Computed values

[PBEsol] Sc2Au2Zn3 (C2/m), (100) surface, 13.2 Å film: E_surf = 1.45 J/m^2
[r2SCAN+rVV10] La2Ir3CuP4 (C222), Ag substituting for Ir (4-fold site), 1 in 9 (remark: doubtful: it includes the strain energy of another functional's geometry): ΔE_sub = 0.29 eV
[MACE-MPA-0 (machine-learned potential)] orthorhombic MgSrBa2Si2 (#26): transverse wave speed c_T in a polycrystalline solid = 2.219 km/s, Debye temperature from elastic constants = 232.8 K
[r2SCAN] cubic dinickel orthosilicate (#227), Pd_Ni, substituted fraction x = 1/8: largest local spin magnetic moment μ_spin = 1.687 μ_B